Calculated properties

Calculations on a neutral Mg-site vacancy (V_Mg) (11-fold site) in Ca-Mg-In compound CaMg6In4 (space group P-6m2) (33-atom simulation cell, with respect to the elemental phases) with HSE06 (remark: doubtful: it includes the strain energy of another functional's geometry) yield a defect formation energy of 0.79 eV.
Calculations on a B-on-C substitution (B_C) in Ti4ZnGeC2 (space group P-6m2) (sublattice concentration 1/8) with r²SCAN yield a unit cell dimension a of 3.077 angstrom, a c-axis lattice parameter of 13.29 angstrom, a mean distance between the dopant and its 6 nearest neighbours of 2.156 angstrom and a relative change in volume per atom of 0.909 %.
Calculations on the (11-20) surface of potassium thallium gold telluride KTlAu2Te2 (space group P-3m1) (d_slab = 4.7 Å) with r²SCAN yield an average nearest-neighbor distance ⟨d_NN⟩ of 2.842 angstrom, an extent of the slab's atomic coordinates along the surface normal of 3.252 angstrom and a shortest interatomic distance of 2.608 angstrom.
With HSE06, we obtain for the (111) surface of rubidium rhenium chloride Rb2ReCl6 (space group Fm-3m) (d_slab = 11.5 Å) (remark: not the ground state) an average nearest-neighbor distance ⟨d_NN⟩ of 2.616 angstrom, an extent of the slab's atomic coordinates along the surface normal of 8.618 angstrom and a shortest interatomic distance of 2.353 angstrom.
With PET-OMat-S (machine-learned potential), we obtain for Ga substituting for Pb in alpha-PbO2 (space group Pbcn) (1 in 8) a substitutional energy of -0.52 eV.
Calculations on Ag2CuSbSe4 (space group I-42m) with HSE06 (remark: doubtful: it includes the strain energy of another functional's geometry) yield a heat of formation of -0.20 eV per atom.
With GGA-PBEsol, we obtain for LaCu2P2 (space group P4/nmm) a heat of formation of -0.79 eV per atom.
Calculations on a Pb-on-Ge substitution (Pb_Ge) in Sc2GeTe4 (space group C2/m) (sublattice concentration 1/5) with r²SCAN yield a unit cell dimension a of 15.76 angstrom, a unit-cell parameter b of 4.182 angstrom, a c-axis lattice parameter of 7.260 angstrom, a mean distance between the dopant and its 6 nearest neighbours of 3.159 angstrom and a relative change in volume per atom of 2.418 %.
Calculations on the (100) surface of Hf-Nb-Ag compound HfNbAg (space group P4/nmm) (d_slab = 8.5 Å) with HSEsol yield a near-Fermi-level density of states (DOS, window half-width ≈ 0.2 eV) of 0.637 states/eV per atom.
Calculations on a Sc-on-Pd substitution (Sc_Pd) in L12 FePd3 (sublattice concentration 1/24) with HSE06 yield a substitutional energy of -2.09 eV.
Calculations on a Ta-on-Mo substitution (Ta_Mo) (site 1 of 2) in magnesium molybdenum oxide Mg3MoO6 (space group R-3) (sublattice concentration 1/4) with r²SCAN0 yield a calculated energy separation between the highest filled and lowest empty states of 0.000 eV, a net magnetic moment of the simulation cell (spin only) of 1 μ_B and a maximum local spin moment of 0.093 μ_B.
With r²SCAN, we obtain for ordered Fe2Ga0.5Al2.5 (space group P4/mmm) (remark: doubtful: it includes the strain energy of another functional's geometry) a heat of formation of -0.10 eV per atom.
With GGA-PBEsol, we obtain for Cu substituting for Ag (site 3 of 3) in ZrAg5 (space group P4/mmm) (1 in 20) a near-Fermi-level density of states (DOS, window half-width ≈ 0.4 eV) of 0.481 states/eV per atom.
Calculations on a Ge-on-Sn substitution (Ge_Sn) (site 2 of 3) in Au-Cu-Sn compound AuCu2Sn3 (space group P-3m1) (sublattice concentration 1/18) with SG4 yield a near-Fermi-level density of states (DOS, window half-width ≈ 0.4 eV) of 0.326 states/eV per atom.
With r²SCAN, we obtain for a neutral Sc-on-Ge antisite in Sc5Ge2Te2 (space group Cmce) (36-atom cell) a mean radial shift ⟨Δr⟩ of the defect's first neighbours (negative if inward) of 0.056 angstrom and a maximum atomic displacement in the host lattice of 0.177 angstrom.
Calculations on La3Al3Ga2SnO14 (space group P321) with HSE06 yield a calculated VBM–CBM gap of 5.54 eV.
Calculations on the hexagonal Gd2O2S (11-20) surface (space group P-3m1) (d_slab = 3.8 Å) with GGA-PBEsol yield a magnetic moment of 2.80 μB per atom.
Calculations on ordered Cd0.8Zn0.2S0.8Te0.2 (space group I-4m2) with PET-OMat-S (machine-learned potential) yield an elastic tensor component C44 of 24.05 GPa, a ν_VRH of 0.342, a longitudinal acoustic velocity (polycrystalline average) of 3.947 km/s, a shear sound speed (polycrystalline) of 1.934 km/s and a Debye temperature (elastic) of 216.5 K.
With HSE06, we obtain for CaPtSb (space group Pnma) a near-Fermi-level density of states (DOS, window half-width ≈ 0.4 eV) of 0.317 states/eV per atom.
With GGA-PBEsol, we obtain for the Ta-Nb-Rh compound Ta4Nb5Rh (space group P4/mmm) a min. optical phonon freq. at Γ (imag. as negative) of 39.49 cm-1.
With HSE06, we obtain for the (10-10) surface of Mn-Ni-Ga compound MnNi3Ga2 (space group P-3m1) (d_slab = 14.0 Å) a calculated VBM–CBM gap of 0.00 eV.
Calculations on a slab model of the (11-20) surface of CdInSbSe (≈9-Å-thick layer with the outermost Sb substituted by Bi, indices in the ordered crystal's lattice basis) with mTASK yield an ionization energy of 4.88 eV.
Calculations on a Sb-on-Si substitution (Sb_Si) (site 5 of 5) in vanadium molybdenum silicide VMo4Si10 (space group I4/mmm) (dopant: Sb, 5%) with r²SCAN yield a unit cell dimension a of 3.209 angstrom, a c-axis lattice parameter of 39.41 angstrom, a mean distance between the dopant and its 10 nearest neighbours of 2.715 angstrom and a relative change in volume per atom of 2.489 %.
With r²SCAN+rVV10, we obtain for the (101) surface of Y-Ru-Ni compound Y3Ru2Ni (space group P4/mmm) (d_slab = 9.6 Å) a specific surface energy of 2.09 J/m².